## CsAg₂YCl₆ [R-3]
r²SCAN+SOC results
remark: doubtful
hole effective mass (harmonic mean over directions): 3.619 mₑ

## Li6PO5F [F-43m]
r²SCAN results
remark: doubtful
hole effective mass (harmonic mean over directions): 4.464 mₑ

## Cs₂SrZn₂S₄ [C2/m]
WC results
remark: doubtful
hole effective mass (harmonic mean over directions): 0.846 mₑ

## BaCaGe₂O₆ [Fm-3m]
SCAN results
remark: doubtful
hole effective mass (harmonic mean over directions): 0.970 mₑ

## SrCaZnS3 [C2/c]
rev-vdW-DF2 results
hole effective mass (harmonic mean over directions): 0.519 mₑ

## Au₃TaSe₂Te₂ [Cmm2]
r²SCAN results
hole effective mass (harmonic mean over directions): 0.344 mₑ
Voigt–Reuss–Hill shear modulus: 16.79 GPa
VRH-averaged elastic modulus E: 42.81 GPa
νH: 0.275
longitudinal wave velocity of the polycrystalline aggregate: 2.545 km/s

## Pb₃Zn₂Te₅ [R3m]
MS-PBEl results
hole effective mass (harmonic mean over directions): 0.539 mₑ

## ScTaN₂O [Pmc2₁]
r²SCAN+D3(BJ)-ATM results
hole effective mass (harmonic mean over directions): 0.690 mₑ

## Ge5S2Te3 [Cm]
DFT-LDA results
remark: doubtful
hole effective mass (harmonic mean over directions): 0.088 mₑ

## SrAg2Se2 [P-3m1]
r²SCAN results
hole effective mass (harmonic mean over directions): 0.309 mₑ

## RbLiCdS2 [I-4m2]
r²SCAN results
hole effective mass (harmonic mean over directions): 0.892 mₑ

## Cs₂MgICl₃ [Immm]
r²SCAN results
hole effective mass (harmonic mean over directions): 1.327 mₑ
highest Γ-point phonon frequency of the simulation cell: 246.0 cm^-1

## ordered Na₁.₅Li₀.₅Te [P-4m2]
BEEF-vdW results
hole effective mass (harmonic mean over directions): 0.658 mₑ
Voigt–Reuss–Hill shear modulus: 10.88 GPa
VRH-averaged elastic modulus E: 28.05 GPa
elastic stiffness c11: 38.33 GPa
elastic stiffness c12: 13.27 GPa

## Cs₂KInI₄ [P2/m]
GGA-PBEsol results
remark: doubtful
hole effective mass (harmonic mean over directions): 1.097 mₑ

## CsLiCd₃O₄ [Cm]
GGA-PBEsol results
hole effective mass (harmonic mean over directions): 0.791 mₑ
Voigt–Reuss–Hill shear modulus: 26.60 GPa
VRH-averaged elastic modulus E: 71.27 GPa
νH: 0.340
longitudinal wave velocity of the polycrystalline aggregate: 4.154 km/s

## CaZrCl6 [Fm-3m]
GLLB-SC results
remark: doubtful
hole effective mass (harmonic mean over directions): 2.259 mₑ